DFT results

Formula & Case & Method & Si–B distance to the leaving group [Å] & Imag. freq. (abs. value) [cm⁻¹] & Length of the forming Si–O bond [Å] & Angle θ between the incipient bond and the bond to the leaving group (LG) [degrees] \\
\hline
second transition state in the aqueous cleavage of the Si-B bond of SiH2(OH)-BH3⁻ (a cluster model of boron-doped silicon) by water (helped by H3PO4) & 3 further explicit waters, etchant at 1 mol/L, direct path with no adduct; at this point: Si-O forms and Si-B breaks & B3LYP-D4/C-PCM & 2.399 & 72 & 2.616 & 152 \\